DFT results

We ran PBEsol on RbBrI6 [R-3m] (remark: doubtful) and found that its median photon energy of the optical transitions is 2.378 eV.